DFT results

When half-Heusler hafnium nickel tin (F$\bar{4}$3m) is calculated with MS2 (remark: without LO-TO splitting), the highest phonon wavenumber at q = 0 (without LO–TO splitting) is 236 1/cm.